First-principles data

Task: estimate the LAK ΔSCF on r2SCAN geometries result for a Ga atom (neighbours O at 1.82, 1.84, 1.84 and 1.90 Å; nearest metal In at 3.01 Å; 2.5 Å from the defect) at interstitial H (charge +1; as a hydroxyl; nearest metals Ga at 2.5 Å, Zn at 2.5 Å, Zn at 2.7 Å, Ga at 2.8 Å and Ga at 3.0 Å) in amorphous InGaZnO4 (remark: not checked against measurements; a learned potential made the glass; includes a lasting rearrangement of the glass; without the cell's charged background, about 0.2 eV higher per unit of positive charge).
Answer: E_B(Ga 2p) − ⟨E_B(Ga 2p, defect-free film)⟩ 0.22 eV